According to r2SCAN, Ga2Nb2Ti4C5 [P-3m1] has a mean atomic volume of 12.3 A^3/atom.